hexagonal intermetallic Pt<sub>3</sub>Ag in P-6m2 by DFT-r2SCAN → density of states N(E) averaged over approximately E<sub>F</sub> ± 0.2 eV 0.990 states/eV per atom, Fermi velocity averaged over the Fermi surface 4.704 10⁵ m/s, orientationally averaged unscreened plasma frequency 7.219 eV, ħω_p,ab 8.099 eV, Drude ħω_p (c-axis component) 5.016 eV, (ρλ)_avg over directions 6.218 10⁻¹⁶ Ω m²
NbTaWMo in Cmm2 by DFT-r2SCAN → bulk resistivity at room temperature 7.7 uOhm cm
Cd5S3SeTe in R3m by DFT-r2SCAN (remark: doubtful: the gap is so narrow that the bands may be inverted) → electron effective mass 0.11 m0
monoclinic sodium oxide NaO<sub>3</sub> in P2<sub>1</sub>, uniaxial strain ∥ [001]: -1% by DFT (LDA) → density of states N(E) averaged over approximately E<sub>F</sub> ± 0.2 eV 1.135 states/eV per atom
monoclinic copper bismuth oxide CuBiO<sub>2</sub> in C2/m by MACE-MPA-0 (machine-learned potential) → lowest optical phonon frequency at Γ (imaginary shown as negative) 57.81 cm-1
cubic intermetallic Ti<sub>6</sub>ZnSn in Pm-3 by DFT-r2SCAN → E<sub>form</sub> -0.21 eV/atom
Hf2RhAu3 in P4mm by r2SCAN-L → mean atomic volume 18.0 Å3/atom
monoclinic Ag<sub>2</sub>PbSnS<sub>2</sub>Se<sub>2</sub> in C2 by DFT-HSE06 → theoretical energy gap 1.54 eV